one zirconium atom on an unsupported 1T-PtS<sub>2</sub> monolayer with two sulfur vacancies, one on each side, at the closest possible distance | rev-vdW-DF2 on r²SCAN+rVV10 geometries (remark: not checked against measurements; may not be converged; the empty opening is metastable; a trap on the path costs more to leave; leaving the opening costs more) | through-sheet diffusion barrier from where the atom lands: 0.12 eV
one Cl atom on free-standing monolayer h-BN with a four-atom hole (one N and its three neighbours) whose 6 rim atoms are replaced by O | RPBE-D3(0) on r²SCAN+rVV10 geometries (remark: r2SCAN+rVV10 missed the one such barrier measured; a trap on the path costs more to leave; the atom probably desorbs more easily than it passes; partly strain, at r2SCAN+rVV10's lattice constant) | permeation barrier across the sheet relative to the landing site: 1.47 eV